At the PBE level, a film with its surfaces parallel to the (0001) planes of cobalt (about 8 Å thick, with Ni for the outermost Co) shows a density of electronic states g(E) within roughly 0.2 eV on either side of the Fermi level of 1.047 states/eV per atom, a degree of spin polarisation around E$_{F}$ of -69.09 % and a largest atomic spin magnetic moment of 1.696 μ_B.
According to PBEsol, NiCu$_{4}$ (R$\bar{3}$m) has a density of electronic states g(E) within roughly 0.2 eV on either side of the Fermi level of 0.471 states/eV per atom.
At the PBE level, Ba$_{2}$InBi (Amm2) shows a density of electronic states g(E) within roughly 0.2 eV on either side of the Fermi level of 0.640 states/eV per atom, a ⟨v$_{F}$⟩ of 3.075 10⁵ m/s, a G$_{VRH}$ of 13.39 GPa, a VRH-averaged elastic modulus E of 34.08 GPa, a Voigt-Reuss-Hill Poisson ratio ν$_{VRH}$ of 0.273 and a longitudinal wave velocity of the polycrystalline aggregate of 2.694 km s⁻¹.
According to PBE, the (11$\bar{2}$0) WC-type tantalum carbide surface (7.6 Å film) (remark: doubtful) has a density of electronic states g(E) within roughly 0.2 eV on either side of the Fermi level of 0.363 states/eV per atom.
According to LDA, NiAs-type SnCu (P63/mmc) has a density of electronic states g(E) within roughly 0.2 eV on either side of the Fermi level of 0.320 states/eV per atom and a ⟨v$_{F}$⟩ of 11.68 10⁵ m/s.
At the PBEsol level, the (0001) surface of W4Re (R-3m) (13.6 Å film) shows a density of electronic states g(E) within roughly 0.2 eV on either side of the Fermi level of 0.557 states/eV per atom.
At the rSCAN level, the (10-10) surface of dhcp Pd (P63/mmc) (9.5 Å film) (remark: doubtful) shows a density of electronic states g(E) within roughly 0.2 eV on either side of the Fermi level of 2.009 states/eV per atom.
At the PBEsol level, the (001) surface of rock-salt HfN (Fm-3m) (13.6 Å film) shows a density of electronic states g(E) within roughly 0.2 eV on either side of the Fermi level of 0.274 states/eV per atom.